DFT results

Sr4GeTeSe4 (space group I4/m) by r²SCAN -> energy of formation -1.81 eV/atom
MoRh8 (space group I4/mmm), -3% biaxial strain in the (001) plane, other dimensions held by AM05 -> density of states within about 0.2 eV of the Fermi level 0.960 states/eV per atom
BiS (bismuth monosulfide) (space group P-3m1) by rev-vdW-DF2 (remark: doubtful) -> density of states within about 0.4 eV of the Fermi level 0.163 states/eV per atom
Pb2SSe (space group Pmn21) by GGA-PBEsol -> energy of formation -0.54 eV/atom